Calculated properties

TaWS2Se2 (space group Pm) by r2SCAN+D3(BJ) -> average distance from Ta to its 6 nearest neighbors 2.509 Å
TaNbW2S4Se4 (space group Pm), 2 + 2 superlattice by r2SCAN+D3(BJ) -> average distance from Ta to its 6 nearest neighbors 2.510 Å, average distance from Nb to its 6 nearest neighbors 2.515 Å
Sc2TaNbO8 (space group Cmmm, #65), 2 + 2 superlattice by DFT-PBE -> average distance from Ta to its 6 nearest neighbors 2.011 Å
HfZrTa2S8 (space group P2/m) by PBE+D3(BJ) -> average distance from Ta to its 6 nearest neighbors 2.475 Å